KHCO3 (P21/c) | r²SCAN+rVV10 | second-order elastic constant C44: 10.0 GPa | second-order elastic constant C55: 24.5 GPa | second-order elastic constant C66: 12.6 GPa | second-order elastic constant C15: -9.2 GPa | second-order elastic constant C25: -7.7 GPa | second-order elastic constant C35: -23.2 GPa
CuAg3S2 (I4_1/a) | DFT-r2SCAN | second-order elastic constant C16: -0.8 GPa
Tutton salt Tl2Ni(SO4)2·6H2O | r²SCAN+U | second-order elastic constant C44: 9.1 GPa | second-order elastic constant C55: 14.0 GPa | second-order elastic constant C66: 5.7 GPa | second-order elastic constant C15: -6.3 GPa | second-order elastic constant C25: 0.4 GPa | second-order elastic constant C35: -1.7 GPa
Ag2Mg3Ba4 (C2/m) | DFT-r2SCAN | second-order elastic constant C11: 19.5 GPa | second-order elastic constant C12: 17.3 GPa | second-order elastic constant C13: 9.3 GPa | second-order elastic constant C22: 27.9 GPa | second-order elastic constant C23: 11.5 GPa | second-order elastic constant C33: 25.8 GPa